First-principles data

Mg2Ru2Ge (P4/mbm)
functional: PBEsol
ΔH_f: -0.19 eV per atom

SrHg2In2 (I4/mmm)
functional: r2SCAN
ΔH_f: -0.42 eV per atom

Tb2Rh3In (R-3m)
functional: r2SCAN
ΔH_f: -0.77 eV per atom

NaIOF4 (I4)
functional: r2SCAN
ΔH_f: -1.78 eV per atom

Si2B3O4N3 (Cmm2), spin polarisation off
functional: r2SCAN
ΔH_f: -2.12 eV per atom

Ac4Pt3 (I-43d)
functional: r2SCAN
ΔH_f: -1.10 eV per atom

CeCl2F6 (Imm2)
functional: r²SCAN+rVV10
ΔH_f: -2.35 eV per atom

AuZn2 (Cmcm)
functional: r2SCAN
ΔH_f: -0.19 eV per atom

KF (Fm-3m)
functional: r2SCAN
ΔH_f: -2.93 eV per atom
experiment: formation enthalpy -134.5 kcal/mol (298 K)

LaPd5 (Cmmm)
functional: r2SCAN
ΔH_f: -0.53 eV per atom

KGeTe (Cmcm)
functional: r2SCAN
ΔH_f: -0.49 eV per atom

BaGa2Cl4 (P4/mmm)
functional: r²SCAN+D3
ΔH_f: -1.58 eV per atom

CaCo2B2 (I4/mmm)
functional: r2SCAN
ΔH_f: -0.35 eV per atom

PbGeO3 (Pm-3m)
functional: r2SCAN
ΔH_f: -1.44 eV per atom

Hf3Nb4Pt (P4/mmm)
functional: r2SCAN
ΔH_f: -0.30 eV per atom

YAgSe2 (R-3m)
functional: HSE06
ΔH_f: -1.39 eV per atom

LiGeBr3 (Pnma)
functional: r²SCAN+rVV10
ΔH_f: -1.03 eV per atom

Li2Mg(CN2)2 (P-3m1)
functional: HSE06
ΔH_f: -0.64 eV per atom

RaB2S4 (I422)
functional: r2SCAN
ΔH_f: -1.09 eV per atom

Zr2N (I41/amd)
functional: r2SCAN
ΔH_f: -1.38 eV per atom

Li3SrCuN2 (Imma)
functional: r2SCAN
ΔH_f: -0.49 eV per atom

Li2YCu2Si2 (R-3m)
functional: r2SCAN
ΔH_f: -0.47 eV per atom

NaZrTeSe (R3m)
functional: HSE06
ΔH_f: -1.25 eV per atom

BaMo3Te3 (P63/m)
functional: r²SCAN+rVV10
ΔH_f: -0.73 eV per atom